Simulation summary

| crystal | symmetry | functional | remark | result |
|---|---|---|---|---|
| KV2(P2O7)2 | P-1 | HSE | - | calculated band gap 0.39 eV |
| Ti5Te4(110) (I4/m)/SnS(100) (Pnma) | - | r2SCAN+rVV10 with HSE06 band edges | this method failed a lab check: a barrier's change between two metals on one substrate | electron Schottky barrier 0.07 eV |
| Sr2AuZn4Al3 | No. 115 | r²SCAN | - | Au-site Vzz 13.3 ×10²¹ V/m²; (Vxx − Vyy)/Vzz at the Au site 0.00 |
| Fe2Rh3Pd | No. 123 | r2SCAN + spin-orbit coupling | - | mL(Fe) with spins along the c direction 0.059 Bohr magnetons; orbital contribution to the Fe magnetic moment with spins oriented along the a axis 0.057 Bohr magnetons |